[BEEF-vdW] MgPd2Ga (P4/mmm) (remark: doubtful): density of states within about 0.4 eV of the Fermi level = 0.358 states/eV per atom
[PBEsol] FePtNi2 (P4/mmm), Cu substitutional on Fe, 1 in 8: density of states within about 0.4 eV of the Fermi level = 0.879 states/eV per atom, spin polarisation near the Fermi level = -44.66 %, net spin moment of the cell = 34.6 μB, largest spin moment on one atom = 3.026 μB
[PBEsol] Sc6P3As2Sb (P-1), Sr substitutional on Sc (next to 2 As, 3 P and 1 Sb), 1 in 18: density of states within about 0.4 eV of the Fermi level = 0.214 states/eV per atom
[HISS] La2PSe (C2/c): density of states within about 0.4 eV of the Fermi level = 0.310 states/eV per atom
[HSE06] RhCu (P4/nmm): density of states within about 0.4 eV of the Fermi level = 0.582 states/eV per atom
[r2SCAN+rVV10] WMo2VSe8 (P3m1), Ta substituting for Mo (site 2 of 2), 1 in 6: density of states within about 0.4 eV of the Fermi level = 0.201 states/eV per atom, spin polarisation near the Fermi level = -4.62 %, net spin moment of the cell = 2.965 μB, largest spin moment on one atom = 1.100 μB
[PBEsol] Mg8AuAl2 (Immm), neutral Au-site vacancy, 44-atom cell: density of states within about 0.4 eV of the Fermi level = 0.366 states/eV per atom
[PBEsol] Ta2Mo2Se5Te3 (P3m1), neutral interstitial Ta, 36-atom cell (remark: doubtful: the cells may differ in a second way, such as a distortion that only some of them made, so their differences needn't come from the stated change): density of states within about 0.4 eV of the Fermi level = 0.408 states/eV per atom, net spin moment of the cell = 0.000 μB, largest spin moment on one atom = 0.000 μB
[PBEsol] LaYGaAl (F-43m), neutral Y vacancy, 32-atom cell: density of states within about 0.4 eV of the Fermi level = 0.589 states/eV per atom
[PBEsol] Rh2Ag3AuZn6 (I4mm): density of states within about 0.4 eV of the Fermi level = 0.263 states/eV per atom, shear modulus (Hill average) = 45.57 GPa, Young's modulus (Hill average) = 123.1 GPa, highest zone-centre vibration of the computed cell = 244.3 cm⁻¹, energy of mixing from RhAu2Zn3 and RhAg2Zn3 in the P4/mmm structure = -6.789 meV/atom, Poisson's ratio (Hill average) = 0.350
[HSE06] Ag2Sn (P-62m), Pb substitutional on Ag (13-fold site), 1 in 18: density of states within about 0.4 eV of the Fermi level = 0.273 states/eV per atom
[HISS] B3NPAs (Cm), neutral B-site vacancy (next to 2 N), 24-atom cell: density of states within about 0.4 eV of the Fermi level = 0.104 states/eV per atom
[MS0] RhAl3 (P4_2/mnm), Fe substitutional on Rh, 1 in 8: density of states within about 0.4 eV of the Fermi level = 0.262 states/eV per atom
[r2SCAN+SOC] HfTi5C3 (C2/m), Zr substituting for Hf, 1 in 4: density of states within about 0.4 eV of the Fermi level = 0.612 states/eV per atom
[HSE06] Nb4SiC2 (Cmcm), In substitutional on Si, 1 in 6: density of states within about 0.4 eV of the Fermi level = 0.313 states/eV per atom
[HSE06] Hf5ZrRu6 (Cmmm): density of states within about 0.4 eV of the Fermi level = 0.159 states/eV per atom
[LDA] UFe4Sn2 (P4_2/mnm) (remark: doubtful): density of states within about 0.4 eV of the Fermi level = 1.339 states/eV per atom, spin polarisation near the Fermi level = -38.77 %, largest spin moment on one atom = 1.859 μB
[LDA] Si8Ge5Sn3 (Cm), P substituting for Si (site 7 of 8), 1 in 16: density of states within about 0.4 eV of the Fermi level = 0.192 states/eV per atom
[r2SCAN+rVV10] SnMoS2Se2 (P1): density of states within about 0.4 eV of the Fermi level = 0.343 states/eV per atom
[r2SCAN] SrNi3O4 (Pm-3n): density of states within about 0.4 eV of the Fermi level = 0.353 states/eV per atom
[HISS] PdPtSi4 (Fdd2) (remark: doubtful: the k-mesh, or the interpolation on it, may be too coarse): density of states within about 0.4 eV of the Fermi level = 0.251 states/eV per atom
[HSE03] La2Ir5Ni5 (Pmmm), Ag substitutional on Ir (next to 4 Ir and 4 Ni), 10% Ag: density of states within about 0.4 eV of the Fermi level = 0.625 states/eV per atom
[r2SCAN] HfZrNbVN4 (P1): density of states within about 0.4 eV of the Fermi level = 0.248 states/eV per atom, energy of mixing from Hf2NbVN4 and Zr2NbVN4 in the Cm structure = -0.101 meV/atom
[PBEsol] LaYPt4Ni6 (Immm): density of states within about 0.4 eV of the Fermi level = 1.040 states/eV per atom, spin polarisation near the Fermi level = -15.35 %, shear modulus (Hill average) = 75.36 GPa, Young's modulus (Hill average) = 198.0 GPa, highest zone-centre vibration of the computed cell = 272.1 cm⁻¹, largest spin moment on one atom = 0.280 μB